First-principles data

According to harmonic transition-state theory on RPBE//rev-vdW-DF2, the reaction AlH(Cp)* → AlH* + (Cp)* on Al-terminated γ-TiAl(110) has a log10(k1/s⁻¹), forward step, T = 200 °C of 6.9, a log10(k1/s⁻¹), forward step, T = 300 °C of 7.9, a log10(k1/s⁻¹), forward step, T = 400 °C of 8.6 and a log10 of the site-normalized backward rate constant in s⁻¹ at unit coverages, 300 °C of 9.5.

At the LDA level, the RP-type layered perovskite Ba4Hf3O10 (stress-free, space group I4/mmm, the ideal Ruddlesden-Popper cell's axes a ≤ b, single domain at 0 K and fixed strain) (remark: its symmetry isn't settled) shows a static dielectric constant ε0 in the a direction of 41.0, a static dielectric constant along b of 41.0 and a static permittivity parallel to the c axis of 25.6.

According to transition-state theory on rev-vdW-DF2//r2SCAN+rVV10, the reaction HfCl4 → HfCl3* + Cl* at a full inhibitor layer of butanoic acid (bound by nPrCOOH → C4H7O* + O* + ½ H2; 4.0 per nm²), less one molecule per cell, on bare W(110) surface (10 Pa gas pressure, 1.48 nm² cell) (remark: not checked against measurements; from a constrained structure, not a true saddle; the inhibitors move aside, over an unknown barrier; the product can fall back, so it assumes a further step that takes 1 s; with estimated vibrations) has a log10 of net reaction events per site per second at 150 °C, disregarding competing reactions of 3.8, a log10 of net reaction events per site per second at 250 °C, disregarding competing reactions of 3.2 and a log10 of net reaction events per site per second at 350 °C, disregarding competing reactions of 1.9.

According to r2SCAN+rVV10, wurtzite Al0.67Sc0.33N with Ti on 6.25% of the cation sites and compensating vacancies on 2.08% of the cation sites (stress-free, one quasi-random Al28Sc16Ti3N48 cell, single domain) (remark: not checked against measurements) has a piezoelectric modulus e33 of 3.04 C/m², a piezoelectric modulus e31 of -0.76 C/m², a piezoelectric modulus e15 of -0.14 C/m² and an effective piezoelectric stress coefficient e31,f of a clamped film of -3.17 C/m².

At the r2SCAN+rVV10//rev-vdW-DF2 level, the loss of one O atom from adsorbed CH3CCHC(CH3)O to the Al/Sc-terminated Al3Sc(111) surface, leaving CH3CCHCCH3* and O* (remark: the same calculation in rev-vdW-DF2 missed its lab check) shows an activation barrier relative to the adsorbed reactant of 0.58 eV.

According to LDA, Hf0.5Zr0.5O2:Gd (Pca2₁, 6.25% cation-site substitution, 1.56% of O sites vacant for charge balance) ((001) growth plane, -3% biaxial strain, disorder represented by a single quasi-random Hf15Zr15Gd2O63 supercell) (remark: not checked against measurements) has an average clamped static dielectric constant of 22.0, a static dielectric constant normal to the film at fixed strain of 25.3, an average ion-clamped dielectric constant ε∞ of 5.30, a κ along the long axis a (static, fixed strain) of 18.5, a clamped static relative permittivity along b of 22.4 and a static dielectric constant along the polar c axis at fixed strain of 25.3.

At the r²SCAN level, an In atom (bonded to 5 O at 2.06 to 2.21 Å) in amorphous In-Zn-O with In:Zn = 1:1 (quenched sample no. 4, free of defects) (remark: such values missed their lab check, which had only other elements; a learned potential made the glass) shows a ¹¹⁵In quadrupolar coupling constant C_Q of 201 MHz and an EFG asymmetry parameter η of 0.84.

At the ωB97M-V//ωB97X-D3(BJ) level, F loss from SiF2(OSiH3)⁺ to give SiF(OSiH3)⁺ in the gas phase (remark: not checked against measurements) shows a 0 K dissociation energy of 6.14 eV.

According to B2GP-PLYP-D3(BJ)//ωB97X-D3(BJ), the gas-phase dissociation MgF(OH) → Mg(OH) + F (remark: not checked against measurements) has a bond dissociation energy at 0 K of 5.98 eV.

At the r²SCAN level, Ti on Mo's site in amorphous MoN (mean over sites) (remark: not checked against measurements; a learned potential made the glass; only 2 sites gave a value; sites were chosen for an easy hop of the host's atom) shows a binding energy to a neighboring Mo vacancy (positive = attractive) of 0.20 eV and a relative activation energy for vacancy hopping vs Mo (barrier difference less binding) of -0.61 eV.

At the r²SCAN level, a Ga atom (neighbours O at 1.86, 1.87 and 1.91 Å; H at 2.18 Å; nearest metal Ga at 3.07 Å; 1.7 Å from the defect) with the most spin in its sphere at an O vacancy holding one H (charge 0; as H on metal; the missing O was bonded to 3 Ga; nearest metals Ga at 1.7 Å, Ga at 1.8 Å, Ga at 2.0 Å, Ga at 3.2 Å and Ga at 3.5 Å) in amorphous Ga-Zn oxide (Ga:Zn = 5:1) (remark: a learned potential made the glass; this form is never the stable one in HSE06) shows a l = 0 component of the spin population in the atom's PAW augmentation sphere of 0.118 electrons, a p-orbital spin population in the atom's PAW sphere of 0.087 electrons and a d component of the site-projected spin magnetisation (PAW sphere) of 0.006 electrons.

At the HSE06 on r2SCAN geometries level, an O atom (of a hydroxyl; neighbours Ga at 1.93 Å (which has 5 O), Zn at 2.12 Å (5 O), In at 2.27 Å (5 O); H at 1.017 Å; 1.02 Å from the defect) at an O vacancy holding two H (charge +2; as one H on metal and a hydroxyl; the missing O was bonded to 2 In, 1 Ga and 1 Zn; nearest metals Zn at 1.9 Å, In at 2.2 Å, Ga at 2.4 Å, In at 2.6 Å and Zn at 3.2 Å) in amorphous In-Ga-Zn oxide (In:Ga:Zn = 2:1:2) (remark: such values missed their lab check; a learned potential made the glass; the sign means little, as η is near 1) shows a ¹⁷O quadrupole coupling constant (C_Q) of 3.47 MHz and an EFG asymmetry parameter η of 0.81.

According to scalar-relativistic Hartree-Fock, an isolated pair of neutral Cl and Tl atoms (lowest electronic state found, relative to the separate atoms) (remark: not checked against measurements; lacks spin-orbit coupling, which matters here) has an energy relative to the separated atoms at R = 1 Å of 160.4 eV, an energy relative to the separated atoms at R = 1.1 Å of 105.6 eV, an energy relative to the separated atoms at R = 1.2 Å of 70.59 eV, an energy relative to the separated atoms at R = 1.3 Å of 47.23 eV, an energy relative to the separated atoms at R = 1.4 Å of 31.25 eV and an energy relative to the separated atoms at R = 1.5 Å of 20.17 eV.

According to transition-state theory on r2SCAN+rVV10, tricarbonyl(trimethylenemethane)ruthenium adsorbed on a full inhibitor layer of N,N-dimethylaniline (bound by PhNMe2 → C8H10N* + ½ H2; 1.9 per nm²), less one molecule per cell, on bare Ru(0001) surface (simulation cell cross-section 1.57 nm²) (remark: not checked against measurements; with estimated vibrations) has an Arrhenius activation energy Ea,des for desorption of the intact molecule, T = 250 °C of 1.06 eV, a log10 of the pre-exponential for desorption of the adsorbed molecule without reaction, in s⁻¹, at 250 °C of 18.2, a log10(k_des/s⁻¹) for molecular desorption at 150 °C of 5.6, a log10(k_des/s⁻¹) for molecular desorption at 250 °C of 8.0 and a log10(k_des/s⁻¹) for molecular desorption at 350 °C of 9.6.

At the LDA level, a 2 QL α-In2Se3 film (octahedral sides out, tetrahedral sides in) sheared from AcBbA BcCaB to AcBbA CaAbC stacking order (stacking sequence read from the bottom up, capital letters denote anions) (remark: not checked against measurements) shows a monolayer (1L) 2D stiffness C11 of 71.7 N/m and a monolayer (1L) 2D stiffness C12 of 30.3 N/m.

According to binary-encounter-Bethe (BEB) theory on Hartree-Fock orbitals with an ωB97M-V threshold, gaseous Ir(MeCp)(C4H6) (name: (butadiene)(methylcyclopentadienyl)iridium) (remark: not checked against measurements; Hartree-Fock's electronic state may differ from DFT's) has a total electron impact ionisation cross-section at 50 eV of 27.6 Å², a total electron impact ionisation cross-section at 70 eV of 29.1 Å², a total electron impact ionisation cross-section at 100 eV of 28.3 Å², a total electron impact ionisation cross-section at 200 eV of 22.4 Å², a total electron impact ionisation cross-section at 500 eV of 13.2 Å² and a total electron impact ionisation cross-section at 1000 eV of 7.99 Å².

According to rev-vdW-DF2, Al(C2H5)F adsorbed on Al-terminated Al3Ta(110) has a shortest Al–Ta bond length between adsorbate and surface of 2.69 Å, a minimum Al-Al bond length between adsorbate and surface of 2.79 Å, a shortest F–Al bond length between adsorbate and surface of 1.89 Å, an Al-C bond length of the adsorbed species of 1.97 Å, a longest C–H bond in the adsorbed species of 1.11 Å and a C-C bond length of the adsorbed species of 1.53 Å.

According to PW6B95-D3(BJ)//ωB97X-D3(BJ), the gas-phase reaction MoOF4 + Si(NH2)4 → Mo(NHSi(NH2)3)(OH)F4 (second reactant: a molecular model of an amino group; surface modeled: silicon nitride) (remark: not checked against measurements; another of the model's groups binds in the highest saddle, which may lie too low; part of the path wasn't followed, so the barrier may be higher) has a H(TS) − H(separated reactants) at 298 K on the singlet (S = 0) surface of 76.7 kJ/mol.

According to RPBE ΔSCF on r2SCAN+rVV10 geometries, a surface Ir atom (bonded to 9 Ir, and to O of the adsorbate; 1.2 Å below the adsorbate-free surface's top heavy atom; one of 2 alike) beside reacted O3 (split into O2 (on Ir) and O (on Ir)) on Ir(111)-(2×2) with 0.25 ML of O in fcc sites (surface coverage 0.98 nm⁻²) (remark: other products may be lower) has an Ir 4f7/2 binding energy (referenced to the Fermi level, calibrated to one measured line) of 60.49 eV and an Ir 4f7/2 binding energy shift relative to the substrate peak of -0.32 eV.

At the r²SCAN level, interstitial N in beta-Si3N4 (P63/m) (net spin 1 μB at charge 0 and 0 μB at charge -1, in a metastable form at charge -1) shows a total mass-weighted distortion ΔQ (0/-1) of 1.13 amu^½ Å and a maximum atomic displacement between charge states 0 and -1 of 0.14 Å.

According to LAK on r2SCAN geometries, an O atom (bonded to 3 Ga; to 4 Ga without the defect; 2.45 Å from the defect) at an O vacancy holding one H (charge -1; as H on metal; the missing O was bonded to 4 Ga; nearest metals Ga at 1.2 Å, Ga at 1.5 Å, Ga at 3.2 Å, Ga at 3.4 Å and Ga at 3.4 Å) in amorphous-phase Ga2O3 (remark: such values missed their lab check; a learned potential made the glass; metals trap two of the electrons, and in HSE06 such forms are almost never as stable as charge +1) has a ¹⁷O quadrupole coupling constant (C_Q) of 5.05 MHz.

At the r2SCAN+rVV10//rev-vdW-DF2 level, Br2/t-MoSi2(112) (Si-terminated) (remark: the same calculation in rev-vdW-DF2 missed its lab check) shows an adsorption energy (negative values indicate binding) of -1.57 eV and a formation energy relative to HBr(g) and H2(g) of -0.52 eV.

At the GGA-PBEsol level, wurtzite BeO with Zn on 33.3% of the cation sites (stress-free, one quasi-random Be32Zn16O48 cell) (remark: not checked against measurements) shows a static dielectric constant in the c-plane, strain-clamped of 8.35, a static dielectric constant parallel to c at constant strain, ε∥^S of 9.21, an ion-clamped dielectric constant perpendicular to c of 3.59 and an electronic contribution-only relative permittivity ε∞,33, 3 ∥ c of 3.68.

At the rev-vdW-DF2 on r2SCAN+rVV10 geometries level, one Pd atom on free-standing single-layer h-BN with a tetravacancy (one N and its three neighbours) where O replaces each of the 6 rim atoms (remark: the same calculation in r2SCAN+rVV10 missed its lab check; a site away from the opening is lower) shows an Eb at the lowest-energy site, relative to the free atom (positive = bound) of 0.50 eV and an energy of the most strongly bound site measured from the adatom state on the pristine sheet of 0.61 eV.